| compound | functional | remark | adsorption energy, with more negative values meaning stronger binding [eV] | formation energy referenced to solid W and gas-phase HI, H2O and H2 [eV] |
|---|---|---|---|---|
| WO2I adsorbed on Si-terminated tetragonal WSi2(112) | optB88-vdW//rev-vdW-DF2 | the same calculation in rev-vdW-DF2 missed its lab check | -4.96 | -3.51 |